First-principles data

Within PBEsol, Si diffusion along the coincidence interface of Ir(111) with Si-terminated 3C-SiC(111) (coincidence-site match of 4:3 surface cells, θ = 30°, SiC strain 1.9%, 1.9%) (remark: the same calculation in r2SCAN missed its lab check; an idealized interface) is found to have a relative energy of substitutional Si, referenced to the most stable Si state there of 0.00 eV, a ΔE(Si_Ir–V_Ir) vs. the lowest-energy Si configuration there of 1.40 eV and an energy of interstitial or interstitialcy Si above the most favourable Si configuration there of 2.63 eV.